DFT results

According to DFT (r2SCAN), LiTa6Nb12C15S6 in #162 has a cohesive energy per atom of 7.31 eV/atom and a DOS at E_F of 0.123 per eV per atom.
At the DFT (r2SCAN) level, Sc2MoC2Cl in #194 shows a cohesive energy per atom of 5.94 eV/atom and a DOS at E_F of 0.694 per eV per atom.
According to DFT (r2SCAN), Ta3Au2N2 in #194 has a cohesive energy per atom of 6.39 eV/atom and a DOS at E_F of 0.639 per eV per atom.
According to DFT (r2SCAN), LiTi2O2N in #194 has a cohesive energy per atom of 6.12 eV/atom and a DOS at E_F of 0.28 per eV per atom.